Simulation summary

* Ba2TiRuO6 (Fm-3m): PBEsol+U density of electronic states g(E) within roughly 0.4 eV on either side of the Fermi level 0.549 states/eV per atom
* tantalum vanadium silicide (TaVSi) (P$\bar{6}$2m, #189), neutral vanadium-on-Si antisite defect (6-fold site), 27-atom cell: DFT-r2SCAN density of electronic states g(E) within roughly 0.4 eV on either side of the Fermi level 0.521 states/eV per atom, spin polarisation of the electronic states near the Fermi level -4.89 %, total spin magnetic moment of the cell 8.339 μB, maximum local spin moment 1.138 μB
* ZrPd6Si4 (P-6m2), Pt substituting for Pd (11-fold site), 1 in 36: r2SCAN+SOC density of electronic states g(E) within roughly 0.4 eV on either side of the Fermi level 0.375 states/eV per atom
* ScNbAs (Fmmm): DFT-PBEsol density of electronic states g(E) within roughly 0.4 eV on either side of the Fermi level 0.658 states/eV per atom